HfSrI2 (space group P-3m1) was studied in SevenNet-l3i5 (machine-learned potential), where its bulk modulus K equals 46 GPa.
Within r2SCAN, CsI (cesium iodide) (space group Fm-3m) is found to have a bulk modulus K of 10 GPa. In the lab, CsI (cesium chloride, Pm-3m) shows a bulk modulus of 12.9 GPa (single crystal, from stiffness constants).
Within PET-OMAD-S (machine-learned potential), V3Sc3N8 (space group P-6) is found to have a bulk modulus K of 123 GPa.
HfZr2N3 (space group P-3m1) (in the Zr2TiN3 lattice) was studied in PBEsol, where its bulk modulus K equals 353 GPa.
R8 silicon (space group R-3) was studied in PBE, where its bulk modulus K equals 80 GPa. Measurements on it find a bulk modulus of 108 GPa (Si-XII (r8), pressure derivative fixed at 5, compression).
B1 titanium carbide was studied in r2SCAN (remark: doubtful), where its bulk modulus K equals 262 GPa. As measured, it has a bulk modulus of 247 GPa (initial value from lattice parameter compression, shock-based marker pressure scale, high-pressure X-ray diffraction).
HfN (hafnium nitride) (space group P6_3/mmc) was studied in LDA, where its bulk modulus K equals 298 GPa. As measured, HfN (rock salt, Fm-3m) has a bulk modulus of 306 GPa.
Within PET-OMAD-S (machine-learned potential), GaInP2 (space group P3m1) is found to have a bulk modulus K of 69 GPa.
RbLaHf2O6 (space group P4/mmm) was studied in MACE-MPA-0 (machine-learned potential), where its bulk modulus K equals 171 GPa.
Within SevenNet-0 (machine-learned potential), TaTiPb2O6 (space group P4/mmm) is found to have a bulk modulus K of 164 GPa.
WHfO5 (space group Pm) was studied in PET-OMat-S (machine-learned potential), where its bulk modulus K equals 120 GPa.
Within SevenNet-0 (machine-learned potential), Cd2Cs2Br3F3 (space group R-3m) is found to have a bulk modulus K of 35 GPa.